Simulation summary

We ran r2SCAN on a Sc3RhC4(010) slab [C2/m] (Sc-terminated, with 2 C beneath) and found that its outer atoms move out from slab middle (Sc) is -0.11 Å.